[r2SCAN] YIr2O6, (11-20)-oriented film, about 10 Å thick (on the ordered crystal's own axes), with C for the outermost O: work function Φ = 5.5 eV
[HISS] MgRhSb (space group F-43m), (110) facet, 8.7 Å film (remark: doubtful: it includes the strain energy of another functional's geometry): surface energy per unit area = 1.0 J/m^2
[HSEsol] TiWN2 (space group P3m1), (11-20) facet, 4.6 Å film: ionization energy = 3.6 eV
[LDA] NbW (space group P4/nmm), (100) facet, 11.3 Å film: work function Φ = 4.8 eV
[r2SCAN] Sc3CoGa3Sn2 (space group P-62m), (10-10) facet, 6.0 Å film: surface energy per unit area = 0.9 J/m^2
[PBEsol] LaNiSnSi (space group Cmcm), (001) surface, 4.3 Å film: electronic density of states near the Fermi level (within about 0.2 eV) = 1.081 states/eV per atom
[PBEsol+D3(BJ)] GaAlAsSb (space group P3m1): calculated E_gap (HOMO-LUMO) = 0.000 eV
[HSE06] LiAgHgSnS3Te (space group P1) (remark: doubtful): reciprocal of the direction-averaged inverse hole effective mass = 0.794 m_e
[r2SCAN] In6HgTe4 (space group P-1): formation energy from the elements = -0.2 eV per atom
[r2SCAN] MgCu6Al (space group P-6m2): electronic density of states near the Fermi level (within about 0.4 eV) = 0.287 states/eV per atom
[r2SCAN] Ba4Mg3 (space group I4/mmm), (101) facet, 12.5 Å film: work function Φ = 2.5 eV
[HSE06] Ti6Ga2C (space group P-62m), point defect C(Ga)[0], 27-atom cell, from the pure elements (remark: doubtful: it includes the strain energy of another functional's geometry): formation enthalpy = 1.6 eV
[r²SCAN+D3(BJ)] InGeS3 (space group C2/m), sheet, 1 layer: ionization energy = 5.9 eV
[LDA] NiCu (space group C2/m), (001) facet, 15.4 Å film (remark: doubtful): work function Φ = 4.6 eV
[r2SCAN] rhenium ditelluride (ReTe2), 2D form: calculated largest energy gap near the Fermi level = 1.073 eV, calculated E_gap (HOMO-LUMO) = 1.073 eV
[r2SCAN] MoPd5 (space group Cmmm): cell volume per atom = 15 Å^3/atom